formula  symmetry  system  functional  cell volume per atom [Å3/atom]
AlAsGaSb  #156  at 2 GPa  r²SCAN  25
GaHg3Sr  #107  -  r2SCAN+D3(BJ)  25
PtTaTiW  #99  -  AM05  16
NaPt2S3  #166  -  PET-OMAD-S+D3(BJ) (machine-learned potential)  19